Relaxed structures from a DFT study of the recoil ejection of Si from the surface of a rearranged form of bare β-Si3N4(0001)

They can include metastable forms, forms that only their symmetry keeps from distorting, and reference structures, such as a clean host or a free molecule. Many lattices were held, and may come from another functional. Learned potentials proposed many of the starting structures, and made any amorphous part.

A slab (18 H, 60 N and 45 Si atoms), relaxed in PBEsol with the first 60 atoms held:
123
Lattice="13.1581 0 0 -6.5791 11.3953 0 0 0 21.5" pbc="T T F"
H 10.907 0.976 2
H 6.859 1.361 2
H 1.971 1.461 2
H 4.328 4.775 2
H 0.28 5.159 2
H 8.55 5.26 2
H -2.251 8.573 2
H 6.859 8.957 2
H 1.971 9.058 2
H 4.546 1.866 2.36
H -0.657 2.727 2.36
H 9.268 3.005 2.359
H -2.033 5.664 2.36
H 5.922 6.525 2.36
H 2.689 6.803 2.359
H 4.546 9.463 2.36
H -0.657 10.323 2.36
H -3.89 10.602 2.359
N 8.772 0 3.197
Si 10.487 0.212 3.197
Si 7.731 1.379 3.197
Si 1.52 2.207 3.197
N -0.203 2.392 3.197
N 4.609 2.426 3.197
N 8.752 2.779 3.197
N 2.193 3.798 3.197
Si 3.908 4.011 3.197
Si 1.152 5.177 3.197
Si 8.099 6.006 3.197
N -1.97 6.225 3.197
N 6.376 6.191 3.197
N 2.173 6.577 3.197
N -4.386 7.597 3.197
Si -2.672 7.809 3.197
Si 7.731 8.975 3.197
Si 1.52 9.804 3.197
N -0.203 9.989 3.197
N 4.609 10.023 3.197
N -4.406 10.375 3.197
N 4.386 0 4.649
N 10.985 1.02 4.649
N 1.97 1.372 4.649
N 6.782 1.406 4.649
Si 5.059 1.591 4.649
Si -1.152 2.42 4.649
Si 9.251 3.586 4.649
N -2.193 3.799 4.649
N 4.406 4.818 4.649
N 0.203 5.205 4.649
N 8.549 5.171 4.649
Si -1.52 5.389 4.649
Si 5.427 6.218 4.649
Si 2.672 7.384 4.649
N 4.386 7.597 4.649
N -2.173 8.617 4.649
N 1.97 8.969 4.649
N 6.782 9.003 4.649
Si 5.059 9.188 4.649
Si -1.152 10.017 4.649
Si -3.908 11.183 4.649
Si 10.499 0.213 6.08
Si 7.804 1.309 6.074
Si 1.446 2.172 6.122
N -0.248 2.494 6.111
N 8.764 2.771 6.103
N 2.234 3.704 6.093
Si 3.919 4.012 6.08
Si 1.224 5.106 6.074
Si 8.026 5.971 6.122
N 6.332 6.292 6.111
N 2.184 6.569 6.103
N 8.814 7.503 6.093
Si -2.659 7.811 6.08
Si 7.804 8.905 6.073
Si 1.446 9.77 6.122
N -0.248 10.09 6.112
N -4.394 10.368 6.103
N 2.234 11.302 6.093
N 4.74 2.453 6.154
N -1.84 6.252 6.154
N 4.74 10.05 6.154
N 10.737 1.333 7.34
N 4.158 5.131 7.34
N -2.422 8.93 7.341
N 1.616 1.209 7.53
N 8.196 5.008 7.53
N 1.616 8.806 7.529
N 6.993 1.103 7.64
Si -1.194 2.547 7.585
Si 9.279 3.659 7.584
N 0.415 4.901 7.641
Si 5.385 6.345 7.584
Si 2.7 7.458 7.583
N 6.994 8.699 7.64
Si -1.195 10.144 7.585
Si -3.879 11.256 7.584
Si 5.327 1.728 7.659
Si -1.252 5.526 7.658
Si 5.327 9.324 7.659
N 4.416 0.212 7.814
N -2.163 4.01 7.813
N 4.416 7.808 7.813
Si 0.413 0.4 8.617
Si 6.994 4.201 8.617
Si 0.414 7.997 8.616
N 5.522 3.068 8.741
N -1.058 6.866 8.741
N 5.52 10.664 8.741
Si 8.264 1.383 8.845
Si 1.688 5.179 8.844
Si -4.892 8.977 8.844
Si 10.979 0.608 8.914
Si 4.402 4.406 8.914
Si -2.178 8.204 8.915
N 8.336 3.08 8.99
N 1.758 6.877 8.99
N -4.822 10.675 8.99
N -0.66 1.715 9.063
N 5.919 5.515 9.063
N -0.66 9.312 9.063
N 9.418 0.45 9.539
N 2.84 4.247 9.54
N -3.739 8.045 9.54

A slab (18 H, 60 N and 45 Si atoms), relaxed in RPBE with the first 60 atoms held:
123
Lattice="13.1581 0 0 -6.5791 11.3953 0 0 0 21.5" pbc="T T F"
H 10.907 0.976 2
H 6.859 1.361 2
H 1.971 1.461 2
H 4.328 4.775 2
H 0.28 5.159 2
H 8.55 5.26 2
H -2.251 8.573 2
H 6.859 8.957 2
H 1.971 9.058 2
H 4.546 1.866 2.36
H -0.657 2.727 2.36
H 9.268 3.005 2.359
H -2.033 5.664 2.36
H 5.922 6.525 2.36
H 2.689 6.803 2.359
H 4.546 9.463 2.36
H -0.657 10.323 2.36
H -3.89 10.602 2.359
N 8.772 0 3.197
Si 10.487 0.212 3.197
Si 7.731 1.379 3.197
Si 1.52 2.207 3.197
N -0.203 2.392 3.197
N 4.609 2.426 3.197
N 8.752 2.779 3.197
N 2.193 3.798 3.197
Si 3.908 4.011 3.197
Si 1.152 5.177 3.197
Si 8.099 6.006 3.197
N -1.97 6.225 3.197
N 6.376 6.191 3.197
N 2.173 6.577 3.197
N -4.386 7.597 3.197
Si -2.672 7.809 3.197
Si 7.731 8.975 3.197
Si 1.52 9.804 3.197
N -0.203 9.989 3.197
N 4.609 10.023 3.197
N -4.406 10.375 3.197
N 4.386 0 4.649
N 10.985 1.02 4.649
N 1.97 1.372 4.649
N 6.782 1.406 4.649
Si 5.059 1.591 4.649
Si -1.152 2.42 4.649
Si 9.251 3.586 4.649
N -2.193 3.799 4.649
N 4.406 4.818 4.649
N 0.203 5.205 4.649
N 8.549 5.171 4.649
Si -1.52 5.389 4.649
Si 5.427 6.218 4.649
Si 2.672 7.384 4.649
N 4.386 7.597 4.649
N -2.173 8.617 4.649
N 1.97 8.969 4.649
N 6.782 9.003 4.649
Si 5.059 9.188 4.649
Si -1.152 10.017 4.649
Si -3.908 11.183 4.649
Si 10.504 0.209 6.097
Si 7.805 1.312 6.096
Si 1.438 2.165 6.14
N -0.262 2.48 6.133
N 8.767 2.78 6.124
N 2.233 3.699 6.111
Si 3.924 4.008 6.098
Si 1.226 5.111 6.096
Si 8.017 5.964 6.14
N 6.317 6.278 6.133
N 2.188 6.578 6.124
N 8.813 7.497 6.111
Si -2.655 7.807 6.098
Si 7.805 8.909 6.096
Si 1.437 9.762 6.14
N -0.262 10.077 6.134
N -4.39 10.376 6.124
N 2.233 11.296 6.111
N 4.757 2.452 6.177
N -1.822 6.251 6.177
N 4.757 10.049 6.177
N 10.735 1.305 7.392
N 4.155 5.104 7.392
N -2.423 8.902 7.392
N 1.612 1.219 7.571
Si -1.202 2.532 7.627
Si 9.274 3.667 7.625
N 8.191 5.018 7.571
Si 5.376 6.331 7.627
Si 2.694 7.465 7.626
N 1.612 8.816 7.572
Si -1.202 10.13 7.628
Si -3.884 11.263 7.626
N 7.009 1.11 7.682
Si 5.334 1.729 7.701
N 0.431 4.908 7.683
Si -1.244 5.527 7.701
N 7.009 8.707 7.683
Si 5.334 9.326 7.701
N 4.417 0.21 7.86
N -2.162 4.007 7.86
N 4.416 7.806 7.86
Si 0.413 0.408 8.687
Si 6.993 4.209 8.686
Si 0.414 8.005 8.687
N 5.515 3.052 8.82
N -1.064 6.85 8.821
N 5.514 10.649 8.821
Si 8.272 1.389 8.913
Si 1.695 5.186 8.913
Si -4.885 8.985 8.913
Si 10.968 0.596 8.987
Si 4.39 4.394 8.987
Si -2.189 8.192 8.987
N -0.664 1.728 9.137
N 8.351 3.095 9.069
N 5.915 5.528 9.137
N 1.773 6.892 9.069
N -0.664 9.325 9.138
N -4.807 10.691 9.069
N 9.407 0.444 9.639
N 2.83 4.24 9.64
N -3.749 8.039 9.64
